According to r2SCAN, HfMnPd₁₄ [P4/mmm] has a volume of 15.2 Å³/atom.